Simulation summary

FrCs3Cl4 (Cmmm) by GGA-PBEsol -> elastic Debye temperature 125.6 K
Mo4Pt3Ir (Cmm2, #35) by PET-OMat-S (machine-learned potential) -> bulk modulus 269 GPa
K2SiP2 (Ibam, #72) by r²SCAN -> volume 27.2 Å³ per atom
NaZnSH (R-3m, #166) by r²SCAN+D3(BJ)-ATM+SOC -> energy of formation -0.80 eV per atom
B2NP (I-42d), -1.2% biaxial strain in the (001) plane by GFN1-xTB (tight binding) -> volume 8.5 Å³ per atom
Mo2SSe2Te (R3m, #160) by r²SCAN+D3(BJ)-ATM -> volume 21.1 Å³ per atom
ZrRhPdAg (Pmmm, #47) by HSE12 (remark: without LO-TO splitting) -> top optical phonon 219 cm⁻¹
GaNbO4 (Cmcm) by GGA-PBEsol (remark: without LO-TO splitting) -> top optical phonon 902 cm⁻¹
TaNbMo2P4 (Pmm2) by PET-OMAD-S (machine-learned potential) -> volume 14.8 Å³ per atom
B6P2AsSb3 (P3m1, #156) by r²SCAN -> volume 15.2 Å³ per atom
Cd3HgS3Se (Amm2) by HSE -> lattice constant a 4.216 Å, lattice constant b 8.428 Å, lattice constant c 11.91 Å, density 5.595 g/cm³, mean distance to the nearest neighbour 2.564 Å, mean distance from Cd to its 4 nearest neighbours 2.580 Å
SrNiH6 (R-3m, #166) by r²SCAN -> hole mass (harmonic mean over directions) 0.536 m_e
Heusler HfPd2Sn by HSE -> density of states within about 0.2 eV of the Fermi level 0.280 states/eV per atom, mean Fermi velocity 7.053 10⁵ m/s
Cu3AsSeS3 (R3m, #160) by r²SCAN-L -> energy of formation -0.23 eV per atom
Hf2Mo3VC6 (P3m1, #156), at the lattice parameters of Hf2Ta3VC6 by r²SCAN -> mean distance to the nearest neighbour 2.212 Å, mean distance from the Mo site to its 6 nearest neighbours 2.225 Å
Cs2SeF2BrCl3 (Fmm2, #42) by rMS-RPBEl -> volume 36.8 Å³ per atom